Computed values

With r2SCAN meta-GGA, we obtain for monoclinic Ba2Ca3Si2N6 [C2/c, monoclinic] an ε∞ (r2SCAN) of 5.14.

With r2SCAN meta-GGA, we obtain for BaCa2H6 [P4/nmm] a net spin moment of 0.0 μB per atom.